pyrochlore Ti2Lu2O7 (Fd-3m, cubic), uniaxial strain ∥ [001]: +0.5%
functional: r2SCAN+rVV10+SOC
V/N: 11.3 Å^3/atom

Hg5S4Te (I-4)
functional: r²SCAN
density ρ: 7.546 g/cm³
nearest-neighbor distance averaged over all atoms: 2.583 Å
a-axis lattice constant: 9.552 Å
c-axis length: 6.072 Å
⟨d⟩ from the Hg site to its 4 NNs: 2.626 Å

rhombohedral Zn4S3Se (R3m, rhombohedral)
functional: LDA
remark: doubtful: it includes the strain energy of another functional's geometry
enthalpy of formation: -0.79 eV atom⁻¹

Ta2CrMn3 (R-3m)
functional: GGA-PBEsol
calculated energy band gap: 0.00 eV